Calculations on a Ga atom occupying a Si lattice site (GaSi) in PbSiGe2 [P-4m2] (1 out of 8) with PBEsol (remark: doubtful) yield an average DOS within approximately ±0.4 eV of the Fermi level of 0.165 states/eV per atom.